First-principles data

1. Fe3Ti2Ge2 in R3m, no. 160, neutral native Ge interstitial, 28-atom supercell, elemental reference states: r2SCAN meta-GGA (remark: doubtful: it includes the strain energy of another functional's geometry) E_f 0.3 eV